{"compound": "tetragonal Zr2HfC3", "space_group": "I4/mmm", "system": "constrained to the Zr2TaC3 lattice", "method": "DFT-PBE", "resistivity times mean free path, ρλ (along c) [10⁻¹⁶ Ω m²]": 31.75}